First-principles data

BiInTe₂ in R3̄m by HSE06 with spin-orbit coupling -> Weyl node separation (nodes closest to EF, HSE06) 0.00 Å⁻¹, common logarithm of the number of conduction electrons per cubic centimetre at 300 K at the HSE06 level 18.1
LaZnSbO in P4/nmm by HSE06 with spin-orbit coupling -> Weyl node separation (nodes closest to EF, HSE06) 0.00 Å⁻¹, common logarithm of the number of conduction electrons per cubic centimetre at 300 K at the HSE06 level 16.0